First-principles data

Task: estimate the HSE06 result for interstitial O next to interstitial O in beta-Si3N4 [P63/m] (charge -1, spin 1/2, about C1 symmetry, nucleus: N with 1 N at 1.36 Å and 2 Si at 1.71 to 2.14 Å, part of the defect and with the most spin).
Answer: PAW-sphere p spin population of the atom 0.498 electrons

Q: What does PBEsol ΔSCF on HSE06 geometries give for a Zr atom (bonded to 6 O at 1.97 to 2.25 Å; 6.0 Å into the amorphous ZrO2 from the interface) in a stack of a-ZrO2/a-Al2O3 stack (remark: atoms' shifts narrowly missed their lab check; one small model of the interface)?
A: The core-level shift (CLS) of Zr 3d from its mean binding energy at interior sites of the amorphous ZrO2 is -0.14 eV, the Zr 3d binding energy shift without final-state screening, measured from the average line inside the amorphous ZrO2 is -0.16 eV and the final-state screening component of the Zr 3d XPS shift from the mean line in the bulk-like region of the amorphous ZrO2 is 0.02 eV.

Q: What does CCSD(T)//ωB97X-D3(BJ) give for the gas-phase reaction HN(CH3)2 + Si(NH2)4 → NH3 + Si(NH2)3(N(CH3)2) (second reactant: a molecular model of an amino group; surface modeled: silicon nitride) (remark: not checked against measurements)?
A: The ΔH_rxn at 298 K is 0.7 kJ/mol.

Q: What does r2SCAN ΔSCF on r2SCAN+rVV10 geometries give for a Cl atom (in Cl2In; bonded to In) of reacted InCl3 (split into Cl2In (on Co and Si) and Cl (on Co and Si)) on clean Si-Co-Si trilayer-terminated CoSi2(111) (areal coverage of 0.91 per square nanometer) (remark: its lab check passed, but had no case like this; other products may be lower; a charge-transfer final state, so the main line may lie higher)?
A: The Cl 2p3/2 core-electron binding energy (CEBE) from E_F on a scale anchored to one measured line is 198.33 eV.

Task: estimate the scalar-relativistic ωB97M-V result for an isolated neutral He–Sc atom pair (CM-frame energies, classical scattering off the repulsive wall of the lowest electronic state found) (remark: not checked against measurements).
Answer: momentum-transport cross section for collisions at 100 eV 1.28 Å², momentum-transport cross section for collisions at 300 eV 0.580 Å², momentum-transport cross section for collisions at 1000 eV 0.211 Å² and momentum-transport cross section for collisions at 3000 eV 0.0647 Å²

Q: What does PBEsol give for the Cl interstitial (Cl_i) in HfAl [Cmcm] (remark: not checked against measurements)?
A: The formation energy above that of the most favorable Cl site, at the Hf-rich extreme where the formation energy of a native defect falls to zero is 1.27 eV, the formation energy above that of the most favorable Cl site, at the Al-rich extreme where the formation energy of a native defect falls to zero is 0.11 eV and the formation energy above that of the most favorable Cl site, for chemical potentials at the middle of their allowed range is 0.69 eV.

Task: estimate the r²SCAN result for an O atom (bonded to 1 In, 1 Ga and 1 Zn; 3.62 Å from the defect) at an O vacancy holding one H (charge +1; as H on metal; the missing O was bonded to 1 In and 2 Zn; nearest metals Zn at 1.8 Å, In at 2.2 Å, Zn at 2.9 Å, Ga at 3.1 Å and Ga at 3.2 Å) in low-density amorphous structure of InGaZnO4 at 5.24 grams per cubic centimetre (remark: not checked against measurements; a learned potential made the glass; without the cell's charged background, about 0.2 eV higher per unit of positive charge; with the core hole its sign may differ).
Answer: initial-state O 1s core-level binding energy shift relative to the O average in the defect-free film -0.03 eV and O 1s binding energy shift in the initial-state approximation, relative to the same atom without the defect 0.10 eV

Task: estimate the r2SCAN+rVV10 on rescaled rev-vdW-DF2 geometries result for P in place of one Si atom 1.6 Å below the Ni/Si-terminated NiSi(010) surface (axes b < a < c) (remark: the same calculation in rev-vdW-DF2 missed its lab check on pure metals).
Answer: P-on-Si defect formation energy E_f (chemical potentials: gas-phase PH3 − 3/2 H2 for P, elemental solid for Si) -0.20 eV and E_seg (vs. equivalent site 5.0 Å deep, negative when this site is preferred) -0.14 eV

Q: What does r2SCAN ΔSCF on r2SCAN+rVV10 geometries give for a C atom (bonded to 3 F and C; C-F 1.35 Å, C-C 1.52 Å) of intact adsorbed hexafluoroacetylacetone (enol) on pristine Ru(0001) (areal coverage of 0.99 per square nanometer) (remark: its lab check passed, but had no case like this)?
A: The C 1s core-electron binding energy (CEBE) from E_F on a scale anchored to one measured line is 291.10 eV.

Task: estimate the r2SCAN+rVV10//rev-vdW-DF2 result for the cleavage of surface-bound acetylacetonate into adsorbed CH3C(O)CHC(CH2)O and one hydrogen adatom on the (111) face of Mo (acac: acetylacetonate) (remark: not checked against measurements).
Answer: reaction energy at infinite separation of the adsorbed species -0.50 eV

Q: What does r2SCAN with HSE06 band edges give for Na substituting for Y (Na_Y) in cubic Y2O3 [Ia-3] (8a site, 6-fold coordinated by O, average neighbour distance 2.28 Å, at the chemical potentials giving the lowest formation energy, μ_Na = -1.98 eV and μ_Y = -8.04 eV referenced to the elements) (remark: not checked against measurements)?
A: The formation energy at the VBM for charge state +1 is 3.15 eV, the formation energy at the VBM for charge state -2 is 6.05 eV and the energy of defect formation with the Fermi level at the gap centre is 0.40 eV.

Task: estimate the HSE06+rVV10 on r2SCAN+rVV10 geometries result for Ta adatom on free-standing single-layer hexagonal BN with a four-atom vacancy (one N plus its three nearest neighbours) whose 6 rim atoms are singly H-terminated (remark: not checked against measurements).
Answer: penetration barrier through the sheet from the landing site 0.93 eV

Task: estimate the scalar-relativistic CCSD(T) result for an isolated neutral Sn–Te atom pair (zero of energy at infinitely separated atoms, lowest electronic state obtained) (remark: not checked against measurements).
Answer: pair potential V(r) at r = 0.9 Å 479.4 eV, pair potential V(r) at r = 1 Å 303.2 eV, pair potential V(r) at r = 1.1 Å 192.8 eV, pair potential V(r) at r = 1.2 Å 124.2 eV, pair potential V(r) at r = 1.3 Å 81.03 eV and pair potential V(r) at r = 1.4 Å 53.23 eV

Task: estimate the r2SCAN on HSE06 geometries result for interstitial N next to interstitial O in diamond cubic Si [Fd-3m] (charge 0, spin 1/2, about Cs symmetry, nucleus: N with 3 Si at 1.72 to 1.75 Å, part of the defect, 1.72 Å from the atom with the most spin) (remark: this charge is never the stable one).
Answer: e²Qq/h (¹⁴N) -2.08 MHz and net spin within the atom's Voronoi cell 0.021 electrons

Q: What does B2GP-PLYP-D3(BJ)//ωB97X-D3(BJ) give for O-atom loss on electron ionization of gaseous ReO2F (products: ReOF⁺ + O + 2 e⁻) (remark: not checked against measurements)?
A: The E_th (thermochemical, 0 K) is 16.37 eV.

Task: estimate the RPBE result for S substituting for Co at the basal ⟨a⟩ edge dislocation in Co [P63/mmc] (1/3⟨11-20⟩(0001) slip system, line direction ξ = ⟨1-100⟩, 1 defect per 8.7 Å of line length).
Answer: shortest interatomic distance to S at the core 2.32 Å, Löwdin atomic charge of S at the dislocation core -0.37 e, Hirshfeld magnetic moment of S at the dislocation core 0.04 Bohr magnetons, distance r from the core center, most stable site 5.0 Å and percentage excess in Voronoi volume at its preferred site in the pristine core -2.4 %